Calculated properties

## Hg5SeTe4 (space group Cm)
GGA-PBEsol results
minimum first-shell coordination distance d_min of Hg: 2.666 Å
longest Hg bond length in the first coordination shell: 2.828 Å

## Hg4Zn4S5Se3 (space group Cm)
GGA-PBEsol results
minimum first-shell coordination distance d_min of Hg: 2.523 Å
longest Hg bond length in the first coordination shell: 2.644 Å